First-principles data

## 4H-SiC [No. 186], Mg in an interstitial position, 4H structure, net charge +2
DFT-PBEsol results
remark: from a small supercell, whose images affect the defect strongly
d_Mg–C (3 nearest C): 2.02 Å
Mg–C bond-stretching force constant (3 nearest C neighbours): 8.1 eV/Å²
d_Mg–Si (3 nearest Si): 2.24 Å
Mg–Si bond-stretching force constant (3 nearest Si neighbours): 12.2 eV/Å²
magnesium–carbon separation for the 4th to 6th closest neighbouring carbon atoms: 2.38 Å
bond-stretching force constant k between Mg and its 4th through 6th closest C atoms: 0.1 eV/Å²

## C [Fd-3m], interstitial Mg, neutral
hybrid DFT (HSE06) results
remark: from a small supercell, whose images affect the defect strongly
distance between Mg and its nearest C neighbour: 1.70 Å
k_stretch(Mg–C) for the nearest C: 33.7 eV/Å²
Mg–C distance to the 2nd nearest C atom: 1.73 Å
k_stretch(Mg–C) for the 2nd closest C atom to Mg: 31.7 eV/Å²
Mg–C distance (3rd nearest C atom): 1.79 Å
Mg–C bond-stretching force constant k (3rd closest C atom): 25.6 eV/Å²